Calculated properties

Task: estimate the r2SCAN result for Ag2 Cr2 O7 (P-1).
Answer: mean longitudinal polar phonon 25 meV

Task: estimate the r2SCAN result for scheelite-type DyVO4.
Answer: mean longitudinal polar phonon 63 meV

Task: estimate the r2SCAN result for chalcopyrite-type ZnSiP2.
Answer: mean longitudinal polar phonon 51 meV

Q: What does r²SCAN+rVV10 and r²SCAN give for Ba3 S5 Ti1 (I4/mcm)?
A: The mean longitudinal polar phonon is 25 meV.

Q: What does r2SCAN give for Be1 N4 Si2 Zn1 (I-4)?
A: The mean longitudinal polar phonon is 111 meV.

Task: estimate the r2SCAN result for CdZnS2 (Pna21).
Answer: mean longitudinal polar phonon 38 meV

Q: What does r2SCAN give for Ag2 S2 Sr1 (P-3m1)?
A: The mean longitudinal polar phonon is 29 meV.

Task: estimate the r²SCAN+rVV10 and r²SCAN result for Cu1 Dy2 Rb1 Se4 (Cmcm).
Answer: mean longitudinal polar phonon 22 meV

Task: estimate the r²SCAN+rVV10 and r²SCAN result for Te2Se (P63mc).
Answer: mean longitudinal polar phonon 18 meV

Task: estimate the r2SCAN result for Ba2 F2 O9 Ti4 (C2/m).
Answer: mean longitudinal polar phonon 79 meV

Q: What does r2SCAN give for Bi1 S6 Sc3 (P21/m)?
A: The mean longitudinal polar phonon is 30 meV.

Task: estimate the r²SCAN+rVV10 and r²SCAN result for K2ZnTe2 (Ibam).
Answer: mean longitudinal polar phonon 20 meV

Q: What does r2SCAN give for Al2 O7 Sm2 Sr1 (I4/mmm)?
A: The mean longitudinal polar phonon is 68 meV.

Task: estimate the r2SCAN result for La2WO6 (P212121).
Answer: mean longitudinal polar phonon 66 meV

Task: estimate the r2SCAN result for Ba2HfSnO6 (Fm-3m).
Answer: mean longitudinal polar phonon 63 meV

Q: What does r²SCAN+rVV10 and r²SCAN give for BaY2Te4 (Pnma)?
A: The mean longitudinal polar phonon is 21 meV.

Task: estimate the r2SCAN result for Ho2O2S (P-3m1).
Answer: mean longitudinal polar phonon 58 meV

Q: What does r²SCAN+rVV10 and r²SCAN give for W3MoSe4S4 (P-6m2)?
A: The mean longitudinal polar phonon is 36 meV.

Task: estimate the r2SCAN result for Na3AlH6 (P21/c).
Answer: mean longitudinal polar phonon 93 meV

Task: estimate the r2SCAN result for H1 N2 P1 (P212121).
Answer: mean longitudinal polar phonon 108 meV

Q: What does r²SCAN+rVV10 and r²SCAN give for Ge8Te7Se (R3m)?
A: The mean longitudinal polar phonon is 19 meV.

Task: estimate the r2SCAN result for Cu1 Nd3 S7 Si1 (P63).
Answer: mean longitudinal polar phonon 32 meV

Task: estimate the r²SCAN+rVV10 and r²SCAN result for 2H-MoS2.
Answer: mean longitudinal polar phonon 50 meV

Q: What does r2SCAN give for rhombohedral double perovskite Ba2BiSbO6?
A: The mean longitudinal polar phonon is 56 meV.

Q: What does r2SCAN give for Ga2 Ge1 Se1 (I-42d)?
A: The mean longitudinal polar phonon is 26 meV.

Task: estimate the r2SCAN result for Lu7 O12 Y1 (I212121).
Answer: mean longitudinal polar phonon 70 meV

Task: estimate the r2SCAN result for Ga1 Ni1 Ta1 (F-43m).
Answer: mean longitudinal polar phonon 37 meV

Task: estimate the r2SCAN result for tetragonal spinel LiZnNbO4.
Answer: mean longitudinal polar phonon 73 meV

Q: What does r2SCAN give for C3 Sr2 (Fdd2)?
A: The mean longitudinal polar phonon is 49 meV.

Q: What does r2SCAN give for SrScS2F (P4/mmm)?
A: The mean longitudinal polar phonon is 38 meV.

Q: What does r²SCAN+rVV10 and r²SCAN give for PdAu2F6 (P-1)?
A: The mean longitudinal polar phonon is 44 meV.

Q: What does r2SCAN give for KVOF4 (P21/c)?
A: The mean longitudinal polar phonon is 33 meV.